{"formula": "rhombohedral LaIrAl2", "sg": "R3m", "xc": "rev-vdW-DF2", "density of states N(E) averaged over approximately E_F ± 0.4 eV [states/eV per atom]": 0.686}
{"formula": "monoclinic VSnS2Se2", "sg": "Pm", "case": "point defect P_{Se} (site 1 of 4), 12.5% P substitution", "xc": "optPBE-vdW", "density of states N(E) averaged over approximately E_F ± 0.4 eV [states/eV per atom]": 0.478, "electron spin polarization in an energy window around E_F [%]": 28.65, "total spin magnetic moment of the cell [μB]": 1.815, "largest on-site spin moment [μB]": 0.897}
{"formula": "trigonal NbMoN", "sg": "P3m1", "xc": "DFT (PBEsol)", "density of states N(E) averaged over approximately E_F ± 0.4 eV [states/eV per atom]": 0.611}
{"formula": "tetragonal MgLa9Sn2", "sg": "P4/mmm", "xc": "r2SCAN-L", "remark": "doubtful: the average over energy may be far from the value at the Fermi level itself, and can even change the other way", "density of states N(E) averaged over approximately E_F ± 0.4 eV [states/eV per atom]": 1.318}
{"formula": "orthorhombic Sc5TiRu6", "sg": "Cmmm", "case": "neutral point defect V_{Ru} (next to 6 Ru, 7 Sc and 1 Ti), 36 atoms per supercell", "xc": "HSE06 hybrid DFT", "density of states N(E) averaged over approximately E_F ± 0.4 eV [states/eV per atom]": 0.475}
{"formula": "cubic Sc16Se15N", "sg": "Im-3m", "xc": "HSE06 hybrid DFT", "density of states N(E) averaged over approximately E_F ± 0.4 eV [states/eV per atom]": 0.491}
{"formula": "L21 NbRu2Al", "case": "point defect Fe_{Ru}, 1-in-16 replacement", "xc": "N12", "density of states N(E) averaged over approximately E_F ± 0.4 eV [states/eV per atom]": 0.135}
{"formula": "monoclinic Mo2V2S3Se5", "sg": "Pm", "xc": "MVS", "remark": "doubtful: a missing or small moment may come from starting with too little spin, or none", "density of states N(E) averaged over approximately E_F ± 0.4 eV [states/eV per atom]": 0.490}